Task: estimate the LDA (VWN) result for Sc3CuO (Cmcm, No. 63) (+2% [100] uniaxial strain).
Answer: N(E) within ~0.2 eV of EF 0.908 states/eV per atom